Computed values

ZrPdAu2 (Pmmn) by r2SCAN → B_0 164 GPa
tetragonal SrPd4As3 (P4/mmm, no. 123) by r2SCAN → cell volume per atom 18.7 Å³ per atom